Q: What does HSE06 give for Cl6 In1 Pb1 Sc1 (P312) (ε = +1.5% along [0001], all other strain components zero)?
A: The theoretical direct gap Eg,dir is 4.503 eV.

Q: What does mBEEF give for Bi2 Sb2 Se3 Te3 (R3m) (remark: doubtful: it includes the strain energy of another functional's geometry)?
A: The formation enthalpy is -0.18 eV/atom.